Relaxed structures from a DFT study of these cases:
- an O vacancy with added H near the interface of monoclinic HfO2(001) on amorphous SiO2
- an O vacancy near the interface of monoclinic HfO2(001) on amorphous SiO2

They can include metastable forms and reference structures, such as a clean host or a free molecule. Learned potentials proposed many of the starting structures, and made any amorphous part.

A periodic cell (HHf50O177Si39, charge +2, net moment 1 μB), relaxed in r2SCAN:
267
Lattice="11.4649 0 0 0.1224 11.5557 0 0 0 26.6217" pbc="T T T"
O 0.518 4.067 0.001
O 2.853 8.631 0.047
O 10.448 1.829 0.054
O 7.908 8.855 0.1
O 3.412 11.303 0.066
O 1.156 6.711 0.178
O 6.059 4.147 0.264
O 2.734 2.276 0.475
O 9.627 5.255 0.542
O 0.555 9.286 0.47
O 7.416 0.259 0.572
Hf 5.644 11.399 0.617
O 5.444 6.997 0.713
Hf 3.53 6.766 0.87
Hf 9.96 9.009 0.934
Hf 0.734 2.223 1.173
Hf 7.683 4.497 1.177
Hf 4.649 3.174 1.337
Hf 9.08 0.792 1.353
Hf 0.092 5.569 1.539
Hf 2.361 10.083 1.504
Hf 6.783 8 1.644
O 1.143 0.304 1.749
O 3.544 4.896 1.715
O 8.248 2.695 1.772
O 5.791 9.731 1.852
O 10.588 7.346 1.976
O 5.415 1.443 2.336
O 7.7 6.16 2.424
O 10.075 10.691 2.363
O 0.854 3.762 2.505
O 3.236 8.343 2.525
O 10.762 1.739 2.711
O 8.567 8.668 2.709
O 6.24 4.024 2.788
O 1.605 6.265 2.806
O 3.783 10.955 2.772
O 8.083 0.556 3.245
O 3.467 2.838 3.194
O 10.285 5.114 3.223
O 1.182 9.724 3.23
O 5.84 7.58 3.466
Hf 7.078 2.287 3.633
Hf 2.557 4.613 3.644
Hf 0.28 11.542 3.608
Hf 9.446 6.961 3.667
Hf 4.777 9.345 3.708
Hf 3.91 1.047 3.988
Hf 10.793 3.346 4.107
Hf 6.267 5.685 4.117
Hf 1.714 7.928 4.071
Hf 8.61 10.308 4.056
O 1.873 0.765 4.405
O 4.263 5.385 4.435
O 6.595 10.045 4.431
O 8.789 3.014 4.492
O 11.164 7.573 4.538
O 5.801 1.31 5.02
O 10.482 10.556 5.024
O 1.241 3.627 5.073
O 8.157 5.924 5.085
O 3.574 8.246 5.115
O 11.088 1.475 5.337
O 4.31 10.723 5.335
O 6.53 3.773 5.37
O 1.99 6.063 5.375
O 8.886 8.385 5.374
O 3.527 2.048 5.875
O 10.424 4.366 5.933
O 1.294 8.987 5.888
O 8.216 11.321 5.91
O 5.894 6.577 6.021
Hf 1.534 1.734 6.254
Hf 8.413 4.054 6.303
Hf 3.865 6.337 6.3
Hf 10.793 8.61 6.301
Hf 6.216 10.968 6.26
Hf 9.835 0.449 6.667
Hf 5.248 2.735 6.678
Hf 0.704 5.033 6.722
Hf 7.627 7.339 6.74
Hf 3.029 9.673 6.689
O 6.618 9.11 7.045
O 4.283 4.509 7.111
O 2.077 11.474 7.078
O 8.923 2.275 7.177
O 11.205 6.807 7.169
O 10.797 10.299 7.629
O 6.15 1.053 7.679
O 1.567 3.337 7.705
O 8.482 5.646 7.742
O 3.917 7.959 7.693
O 4.706 10.535 7.939
O 11.477 1.279 7.992
O 6.917 3.622 8.001
O 2.366 5.9 7.963
O 9.296 8.178 8.063
O 8.743 0.127 8.496
O 4.171 2.4 8.523
O 1.92 9.318 8.459
O 11.062 4.661 8.62
O 6.566 7.027 8.656
Hf 7.812 1.909 8.911
Hf 3.223 4.175 8.919
Hf 5.572 8.794 8.874
Hf 1.023 11.116 8.892
Hf 10.146 6.452 8.999
Hf 9.338 9.905 9.226
Hf 4.646 0.603 9.297
Hf 2.422 7.525 9.282
Hf 0.065 2.845 9.393
Hf 6.955 5.193 9.397
O 7.362 9.492 9.6
O 2.655 0.189 9.746
O 4.945 4.929 9.798
O 0.4 7.189 9.769
O 9.527 2.429 10.001
O 11.175 10.03 10.212
O 6.556 0.847 10.295
O 1.931 3.126 10.305
O 4.289 7.772 10.293
O 8.836 5.349 10.351
O 2.569 5.76 10.547
O 5.112 10.218 10.528
O 0.364 0.922 10.625
O 7.182 3.328 10.591
O 9.612 7.732 11.003
O 2.002 8.873 11.004
O 4.26 1.669 11.092
O 8.926 10.901 11.058
O 11.18 3.88 11.299
Hf 7.048 10.407 11.404
Hf 9.127 3.747 11.539
O 6.593 6.057 11.538
Hf 11.545 8.308 11.527
Hf 2.275 1.139 11.587
Hf 4.505 5.838 11.584
Hf 3.698 9.372 11.761
Hf 6.031 2.162 11.881
Hf 1.589 4.548 11.886
Hf 10.644 11.39 12.011
Hf 8.156 7.058 12.342
O 7.107 8.725 12.35
O 3.247 11.136 12.423
O 5.027 3.926 12.602
O 1.113 6.959 12.72
O 10.928 9.662 12.804
O 6.129 0.086 12.864
O 2.503 2.87 12.872
O 3.788 7.71 12.928
O 7.804 2.635 12.98
O 9.544 5.252 13.038
O 0.747 0.538 13.117
O 3.049 5.415 13.231
O 9.283 0.576 13.424
Si 3.914 3.244 13.611
Si 2.504 6.919 13.585
O 4.759 1.817 13.778
O 10.113 2.949 13.852
O 0.573 4.636 13.897
Si 8.835 1.948 14.089
Si 10.403 4.509 14.208
Si 5.356 0.367 14.27
O 8.338 7.144 14.313
O 1.714 9.74 14.258
Si 1.089 11.262 14.484
H 1.134 4.39 14.647
O 4.45 10.886 14.93
O 3.704 3.689 15.116
O 2.32 7.353 15.13
O 11.176 11.092 15.32
O 2.049 0.456 15.436
O 6.432 0.586 15.412
O 8.355 2.127 15.634
Si 1.805 8.817 15.616
O 9.277 9.188 15.619
O 10.282 4.757 15.774
Si 8.525 7.754 15.788
Si 3.355 11.127 16.13
Si 10.612 9.857 16.217
O 0.34 8.737 16.267
Si 6.967 1.722 16.419
O 5.942 2.987 16.455
Si 4.506 3.759 16.526
O 7.093 7.88 16.505
O 2.821 9.655 16.573
O 4.659 5.342 16.738
O 9.388 6.863 16.851
Si 10.387 5.644 17.149
O 3.769 0.454 17.363
O 0.435 6.181 17.373
O 3.504 3.082 17.587
O 4.814 7.859 17.661
O 10.299 10.403 17.674
Si 6.34 8.42 17.821
O 6.565 10.017 17.796
O 7.117 1.043 17.87
Si 4.355 6.333 17.982
Si 3.203 1.671 18.317
O 2.811 6.28 18.39
O 10.057 4.745 18.466
O 1.63 1.49 18.619
Si 1.264 6.468 18.752
Si 7.063 11.224 18.76
O 5.281 5.736 19.159
Si 10.079 10.792 19.216
O 6.857 7.829 19.258
O 1.033 7.949 19.327
O 10.747 0.604 19.497
O 8.49 10.939 19.462
O 4.039 1.69 19.676
Si 0.557 1.514 19.856
Si 10.875 4.478 19.88
O 0.716 5.438 19.866
O 5.91 11.296 19.88
O 11.426 2.987 20.023
Si 6.352 6.518 20.079
O 10.701 9.649 20.166
O 7.601 5.559 20.39
O 1.88 10.139 20.444
Si 0.697 9.016 20.476
Si 4.857 0.76 20.708
O 1.305 1.017 21.216
O 9.937 4.787 21.156
O 5.918 1.696 21.473
O 5.551 6.827 21.468
Si 2.261 11.224 21.609
O 3.862 11.54 21.612
Si 8.43 5.009 21.669
O 5.256 4.186 21.893
O 0.632 8.43 21.991
O 7.773 3.595 22.177
Si 6.267 2.998 22.344
Si 5.055 5.679 22.504
O 8.349 6.154 22.834
O 3.548 5.807 23.016
O 1.731 10.575 23.019
Si 0.757 9.287 23.365
O 5.979 5.757 23.836
O 6.01 2.48 23.867
O 10.777 9.771 23.892
Si 7.348 6.546 24.062
O 10.106 0.666 24.277
O 1.639 4.761 24.289
O 7.057 8.109 24.291
O 11.25 2.951 24.363
O 8.27 10.353 24.444
O 3.483 1.395 24.545
Si 3.177 5.18 24.475
O 1.312 8.345 24.555
O 10.609 5.438 24.74
Si 9.798 10.722 24.742
Si 4.748 2.418 24.849
O 4.045 3.861 24.871
Si 0.296 4.345 25.013
Si 11.061 1.583 25.155
Si 7.249 9.395 25.267
O 8.047 5.972 25.428
O 3.442 6.22 25.632
O 1.084 1.028 25.65
O 5.917 10.194 25.671
Si 9.629 6.166 25.788
Si 2.718 1.065 25.937
O 10.083 7.68 25.988
Si 1.354 8.191 26.153
O 5.158 1.815 26.326
O 9.952 10.739 26.368

A periodic cell (HHf50O177Si39, charge +1), relaxed in r2SCAN:
267
Lattice="11.4649 0 0 0.1224 11.5557 0 0 0 26.6217" pbc="T T T"
O 0.518 4.072 0.006
O 2.848 8.638 0.047
O 10.453 1.831 0.058
O 7.906 8.857 0.098
O 3.417 11.31 0.065
O 1.15 6.716 0.176
O 6.067 4.155 0.266
O 2.733 2.283 0.476
O 9.626 5.261 0.538
O 0.552 9.292 0.475
O 7.417 0.262 0.573
Hf 5.644 11.407 0.634
O 5.433 7.006 0.716
Hf 3.521 6.773 0.887
Hf 9.956 9.015 0.942
Hf 0.735 2.227 1.184
Hf 7.687 4.499 1.187
Hf 4.657 3.182 1.348
Hf 9.078 0.799 1.364
Hf 0.091 5.574 1.549
Hf 2.363 10.089 1.511
Hf 6.779 8.001 1.649
O 1.146 0.311 1.748
O 3.548 4.898 1.714
O 8.252 2.699 1.772
O 5.793 9.735 1.851
O 10.583 7.348 1.97
O 5.417 1.444 2.333
O 7.698 6.165 2.422
O 10.074 10.694 2.361
O 0.857 3.767 2.51
O 3.239 8.348 2.521
O 10.763 1.743 2.714
O 8.566 8.673 2.704
O 6.241 4.025 2.789
O 1.615 6.271 2.797
O 3.789 10.961 2.769
O 8.084 0.564 3.247
O 3.476 2.846 3.2
O 10.287 5.12 3.223
O 1.188 9.732 3.23
O 5.841 7.586 3.468
Hf 7.076 2.293 3.65
Hf 0.284 11.55 3.619
Hf 2.557 4.619 3.657
Hf 9.444 6.969 3.674
Hf 4.779 9.352 3.717
Hf 3.909 1.053 4.002
Hf 10.795 3.352 4.122
Hf 6.266 5.688 4.128
Hf 1.719 7.933 4.08
Hf 8.609 10.313 4.063
O 1.873 0.773 4.404
O 4.264 5.387 4.434
O 6.593 10.055 4.425
O 8.79 3.019 4.489
O 11.166 7.584 4.526
O 5.8 1.319 5.019
O 10.483 10.566 5.02
O 1.248 3.633 5.076
O 8.161 5.931 5.079
O 3.574 8.26 5.107
O 11.091 1.482 5.337
O 4.312 10.735 5.333
O 6.533 3.778 5.369
O 1.994 6.069 5.371
O 8.889 8.395 5.363
O 3.527 2.043 5.887
O 10.426 4.363 5.934
O 1.292 8.991 5.882
O 8.215 11.325 5.906
O 5.894 6.578 6.02
Hf 1.532 1.741 6.275
Hf 8.412 4.058 6.314
Hf 3.863 6.319 6.323
Hf 10.792 8.61 6.304
Hf 6.213 10.98 6.267
Hf 9.837 0.452 6.674
Hf 5.236 2.758 6.702
Hf 0.715 5.031 6.74
Hf 7.623 7.351 6.743
Hf 3.028 9.678 6.692
O 6.614 9.122 7.032
O 4.283 4.511 7.115
O 11.199 6.806 7.148
O 2.078 11.48 7.075
O 8.923 2.276 7.172
O 10.794 10.296 7.623
O 6.144 1.055 7.681
O 1.549 3.324 7.714
O 8.479 5.653 7.731
O 3.917 7.959 7.677
O 4.704 10.538 7.936
O 11.466 1.263 7.991
O 6.922 3.626 7.996
O 2.355 5.889 7.965
O 9.291 8.185 8.047
O 1.918 9.332 8.444
O 8.737 0.126 8.489
O 4.187 2.413 8.555
O 11.059 4.675 8.612
O 6.594 7.056 8.647
Hf 7.802 1.912 8.914
Hf 5.565 8.8 8.877
Hf 1.02 11.114 8.902
Hf 3.219 4.17 9.021
Hf 10.141 6.461 8.994
Hf 9.332 9.906 9.224
Hf 4.647 0.602 9.311
Hf 2.413 7.529 9.269
Hf 0.053 2.849 9.387
Hf 6.957 5.212 9.4
O 7.358 9.497 9.594
O 2.658 0.185 9.745
O 4.958 5.026 9.717
O 0.367 7.245 9.731
O 9.514 2.412 9.992
O 11.159 10.032 10.207
O 6.566 0.843 10.298
O 1.895 3.055 10.299
O 8.859 5.347 10.338
O 4.274 7.81 10.27
O 5.117 10.23 10.53
O 0.359 0.895 10.628
O 7.171 3.328 10.579
O 2.482 5.869 10.553
O 9.598 7.727 11.002
O 1.981 8.888 10.994
O 4.272 1.646 11.115
O 8.919 10.898 11.059
O 11.18 3.853 11.278
Hf 7.044 10.395 11.407
Hf 9.146 3.751 11.521
Hf 4.454 5.762 11.543
O 6.611 6.018 11.511
Hf 11.54 8.298 11.528
Hf 2.272 1.13 11.593
Hf 3.687 9.357 11.745
Hf 6.047 2.16 11.886
Hf 1.654 4.524 11.854
Hf 10.642 11.383 12.002
Hf 8.14 7.03 12.325
O 7.103 8.705 12.341
O 3.243 11.123 12.429
O 5.071 3.913 12.632
O 1.088 7.003 12.765
O 10.931 9.662 12.802
O 6.147 0.069 12.88
O 2.524 2.827 12.892
O 3.769 7.728 12.934
O 7.835 2.628 12.969
O 9.57 5.229 13.04
O 0.737 0.534 13.128
O 3.039 5.419 13.227
O 9.285 0.554 13.436
Si 3.934 3.225 13.603
Si 2.497 6.924 13.586
O 4.787 1.806 13.803
O 10.146 2.92 13.877
O 0.609 4.608 13.878
Si 8.854 1.937 14.083
Si 10.444 4.485 14.193
Si 5.366 0.35 14.277
O 8.306 7.103 14.31
O 1.705 9.74 14.276
Si 1.078 11.258 14.491
H 1.175 4.341 14.616
O 4.447 10.879 14.936
O 3.717 3.689 15.106
O 2.332 7.349 15.146
O 11.171 11.085 15.34
O 2.039 0.452 15.447
O 6.431 0.554 15.438
O 8.352 2.116 15.626
Si 1.808 8.809 15.623
O 9.289 9.151 15.588
O 10.319 4.745 15.762
Si 8.521 7.726 15.769
Si 3.349 11.123 16.129
Si 10.606 9.833 16.209
O 0.345 8.729 16.287
Si 6.972 1.709 16.415
O 5.947 2.975 16.461
Si 4.513 3.754 16.513
O 7.101 7.88 16.511
O 2.82 9.653 16.585
O 4.672 5.336 16.74
O 9.382 6.838 16.841
Si 10.394 5.629 17.132
O 3.766 0.452 17.365
O 0.435 6.179 17.377
O 3.508 3.084 17.579
O 4.819 7.855 17.662
O 10.247 10.359 17.668
Si 6.345 8.419 17.82
O 6.568 10.016 17.806
O 7.131 1.044 17.877
Si 4.358 6.329 17.977
Si 3.203 1.675 18.306
O 2.813 6.276 18.388
O 10.06 4.732 18.453
O 1.628 1.503 18.61
Si 1.265 6.454 18.751
Si 7.065 11.226 18.764
O 5.276 5.736 19.164
Si 10.07 10.774 19.205
O 6.857 7.83 19.262
O 1.032 7.928 19.343
O 10.755 0.582 19.46
O 8.487 10.939 19.481
O 4.032 1.696 19.672
Si 0.55 1.504 19.839
Si 10.87 4.467 19.869
O 0.723 5.41 19.858
O 5.908 11.305 19.88
O 11.399 2.967 20.023
Si 6.347 6.519 20.079
O 10.702 9.64 20.163
O 7.595 5.557 20.387
O 1.881 10.127 20.442
Si 0.695 9.006 20.479
Si 4.851 0.768 20.703
O 9.933 4.79 21.145
O 1.294 1.006 21.201
O 5.908 1.707 21.472
O 5.549 6.832 21.469
Si 2.257 11.22 21.601
O 3.856 11.544 21.604
Si 8.427 5.013 21.664
O 5.251 4.195 21.898
O 0.628 8.429 21.997
O 7.77 3.6 22.176
Si 6.262 3.005 22.347
Si 5.053 5.688 22.51
O 8.348 6.164 22.823
O 3.549 5.82 23.024
O 1.729 10.576 23.014
Si 0.752 9.292 23.368
O 5.985 5.767 23.835
O 6.01 2.484 23.868
O 10.77 9.782 23.882
Si 7.353 6.56 24.058
O 10.107 0.673 24.28
O 1.642 4.761 24.292
O 7.057 8.121 24.285
O 11.251 2.956 24.369
O 8.267 10.362 24.444
O 3.484 1.406 24.548
Si 3.177 5.19 24.484
O 1.306 8.355 24.56
O 10.614 5.445 24.74
Si 9.796 10.729 24.745
Si 4.749 2.426 24.856
O 4.052 3.873 24.864
Si 0.297 4.35 25.02
Si 11.064 1.587 25.162
Si 7.246 9.405 25.271
O 8.054 5.984 25.417
O 1.087 1.028 25.644
O 3.437 6.228 25.641
O 5.916 10.205 25.673
Si 9.634 6.176 25.789
Si 2.719 1.072 25.942
O 10.085 7.691 25.982
Si 1.349 8.197 26.16
O 5.161 1.826 26.329
O 9.953 10.741 26.366

A periodic cell (HHf50O177Si39, charge +1), relaxed in r2SCAN:
267
Lattice="11.4649 0 0 0.1224 11.5557 0 0 0 26.6217" pbc="T T T"
O 0.539 4.079 0.047
O 10.494 1.836 0.099
O 2.89 8.645 0.093
O 7.944 8.845 0.11
O 3.45 11.319 0.092
O 1.185 6.732 0.212
O 6.14 4.16 0.292
O 2.783 2.293 0.512
O 9.656 5.293 0.538
O 0.595 9.31 0.517
O 7.458 0.256 0.616
O 5.471 7.01 0.749
Hf 5.685 11.404 0.665
Hf 3.56 6.781 0.935
Hf 10 9.019 0.971
Hf 0.783 2.235 1.213
Hf 7.753 4.5 1.22
Hf 9.127 0.792 1.395
Hf 4.72 3.193 1.375
Hf 2.41 10.1 1.548
Hf 0.138 5.583 1.576
Hf 6.828 8 1.668
O 1.192 0.316 1.782
O 8.307 2.696 1.802
O 3.606 4.903 1.751
O 5.85 9.735 1.885
O 10.64 7.359 2.005
O 5.475 1.454 2.364
O 7.751 6.172 2.45
O 10.136 10.697 2.41
O 0.916 3.775 2.541
O 3.291 8.358 2.57
O 10.817 1.752 2.742
O 8.618 8.679 2.721
O 6.296 4.032 2.811
O 1.67 6.277 2.833
O 3.853 10.972 2.785
O 3.543 2.857 3.232
O 10.332 5.12 3.235
O 8.142 0.565 3.28
O 1.248 9.741 3.28
O 5.893 7.59 3.492
Hf 0.216 0.006 3.653
Hf 7.143 2.301 3.668
Hf 2.622 4.625 3.689
Hf 9.501 6.976 3.698
Hf 4.838 9.357 3.741
Hf 3.977 1.06 4.021
Hf 10.865 3.358 4.144
Hf 1.774 7.938 4.124
Hf 8.675 10.312 4.092
Hf 6.321 5.697 4.151
O 1.939 0.792 4.417
O 8.859 3.035 4.508
O 4.322 5.403 4.471
O 6.661 10.044 4.455
O 11.227 7.568 4.573
O 5.867 1.323 5.035
O 1.312 3.639 5.104
O 8.219 5.936 5.101
O 10.558 10.55 5.072
O 3.649 8.255 5.161
O 11.152 1.473 5.353
O 6.6 3.789 5.372
O 2.063 6.082 5.421
O 8.949 8.399 5.368
O 4.374 10.73 5.353
O 3.597 2.048 5.913
O 1.368 8.977 5.936
O 8.29 11.324 5.927
O 10.5 4.402 5.951
O 5.957 6.605 6.041
Hf 1.597 1.737 6.283
Hf 8.485 4.064 6.322
Hf 10.853 8.639 6.335
Hf 6.286 10.98 6.283
Hf 3.932 6.369 6.36
Hf 9.913 0.421 6.722
Hf 5.322 2.761 6.699
Hf 3.11 9.665 6.739
Hf 0.775 5.063 6.771
Hf 7.696 7.365 6.759
O 4.368 4.544 7.134
O 6.719 9.145 7.097
O 2.125 11.445 7.057
O 9.007 2.259 7.161
O 11.326 6.866 7.234
O 6.229 1.068 7.662
O 1.651 3.362 7.716
O 8.572 5.677 7.74
O 10.898 10.28 7.701
O 4.005 7.968 7.768
O 4.79 10.542 7.934
O 0.107 1.288 7.982
O 7.022 3.64 7.966
O 2.445 5.929 8.044
O 9.352 8.217 8.023
O 8.821 0.081 8.523
O 4.295 2.45 8.546
O 2.019 9.309 8.536
O 11.125 4.697 8.618
O 6.65 7.053 8.658
Hf 7.918 1.885 8.898
Hf 5.674 8.829 8.927
Hf 1.097 11.111 8.902
Hf 3.325 4.219 8.962
Hf 10.223 6.534 9.016
Hf 4.74 0.622 9.277
Hf 0.173 2.895 9.365
Hf 7.067 5.219 9.373
Hf 2.525 7.548 9.436
Hf 9.392 9.84 9.377
O 2.724 0.294 9.647
O 7.409 9.514 9.744
O 5.085 4.927 9.85
O 0.534 7.083 9.928
O 9.645 2.374 9.954
O 6.627 0.851 10.257
O 2.027 3.176 10.298
O 8.926 5.439 10.339
O 11.281 10.121 10.326
O 4.426 7.752 10.39
O 7.304 3.352 10.501
O 5.138 10.243 10.513
O 0.461 1.004 10.594
O 2.833 5.6 10.638
O 9.711 7.907 10.71
O 4.377 1.609 11.084
O 2.091 8.825 11.124
O 8.959 11.01 11.116
O 11.261 3.881 11.25
Hf 2.382 1.233 11.488
Hf 9.215 3.773 11.469
O 6.716 6.167 11.527
Hf 4.723 5.93 11.629
Hf 0.146 8.182 11.649
Hf 7.044 10.457 11.608
Hf 10.586 0.056 11.849
Hf 6.234 2.169 11.837
Hf 3.844 9.484 11.897
Hf 1.581 4.58 12.04
O 2.931 11.137 12.34
Hf 8.404 7.043 12.391
O 7.64 8.828 12.449
O 5.115 3.847 12.532
O 1.473 6.842 12.556
O 2.599 2.886 12.832
O 10.741 9.759 12.757
O 7.163 0.574 12.896
O 8.02 2.798 12.859
O 9.348 5.013 13.035
O 4.004 7.721 12.986
O 5.402 10.464 13.087
O 0.529 0.635 13.236
O 10.513 7.115 13.202
O 3.314 5.389 13.266
Si 4.059 3.089 13.55
H 10.146 9.557 13.491
Si 8.525 1.367 13.595
O 4.844 1.591 13.604
O 0.463 4.772 13.64
Si 2.728 6.879 13.582
Si 10.586 5.595 13.935
Si 5.054 0.035 14.242
O 1.5 9.825 14.273
O 8.047 6.881 14.355
Si 0.772 11.299 14.571
O 2.296 7.411 15.047
O 3.87 11.126 15.033
O 3.893 3.502 15.056
O 8.201 1.603 15.215
O 10.754 10.964 15.17
O 6.133 0.169 15.417
O 10.378 5.355 15.521
O 9.03 9.029 15.464
Si 1.62 8.799 15.551
O 1.489 0.412 15.789
Si 8.23 7.619 15.762
O 0.101 8.624 16.058
Si 10.343 9.699 16.112
Si 6.919 1.344 16.202
Si 2.922 11.149 16.323
O 6.012 2.702 16.391
O 6.787 7.869 16.408
Si 4.633 3.566 16.485
O 2.505 9.602 16.653
O 4.804 5.146 16.77
O 9.043 6.875 16.979
Si 10.257 5.809 17.073
O 3.555 2.97 17.52
O 0.182 6.493 17.531
O 3.447 0.33 17.587
O 10.088 10.188 17.594
O 7.229 0.768 17.687
O 4.601 7.699 17.657
Si 6.11 8.311 17.795
Si 4.23 6.136 17.93
O 6.357 9.894 17.884
O 2.648 5.993 18.127
O 10.006 4.661 18.227
Si 3.089 1.705 18.391
O 1.507 1.708 18.683
Si 7.027 11.101 18.731
Si 1.213 6.341 18.761
O 6.691 7.675 19.182
Si 10.019 10.569 19.153
O 5.007 5.645 19.258
O 10.759 0.349 19.392
O 8.435 10.741 19.473
O 1.284 7.711 19.598
O 3.955 1.765 19.734
Si 10.717 4.36 19.692
O 0.671 5.149 19.709
Si 0.386 1.451 19.831
O 5.898 11.403 19.84
O 11.006 2.808 19.983
O 10.716 9.388 20.014
Si 6.173 6.418 20.059
O 7.413 5.44 20.334
Si 0.72 8.896 20.514
O 1.815 10.102 20.457
Si 4.804 0.796 20.702
O 9.823 4.854 20.949
O 1.172 0.982 21.189
O 5.844 1.696 21.535
O 5.494 6.817 21.487
Si 8.352 4.996 21.573
Si 2.188 11.223 21.585
O 3.79 11.542 21.564
O 5.243 4.186 21.981
O 0.582 8.435 22.065
O 7.77 3.573 22.156
Si 6.264 2.991 22.379
Si 5.048 5.691 22.563
O 8.311 6.164 22.722
O 1.704 10.6 23.025
O 3.551 5.819 23.094
Si 0.752 9.311 23.413
O 6.073 2.481 23.916
O 6.001 5.814 23.867
Si 7.394 6.583 24.01
O 10.776 9.782 23.955
O 10.14 0.684 24.322
O 7.122 8.15 24.263
O 11.242 2.976 24.409
O 1.704 4.689 24.353
Si 3.219 5.173 24.549
O 8.283 10.406 24.496
O 3.536 1.422 24.584
O 1.347 8.391 24.601
O 10.701 5.491 24.758
Si 9.814 10.751 24.797
Si 4.811 2.428 24.898
O 4.129 3.881 24.938
Si 0.332 4.353 25.057
Si 11.095 1.603 25.198
O 8.134 6.011 25.346
Si 7.278 9.405 25.289
O 1.129 1.063 25.674
O 3.457 6.222 25.7
O 5.944 10.191 25.712
Si 9.686 6.206 25.785
Si 2.763 1.088 25.973
O 10.142 7.716 26.012
Si 1.389 8.214 26.197
O 5.216 1.823 26.371
O 9.979 10.762 26.42
